| crystal | symmetry | theory | formation energy per atom [eV per atom] |
|---|---|---|---|
| AcGaN | #166 | r2SCAN+rVV10 | -1.09 |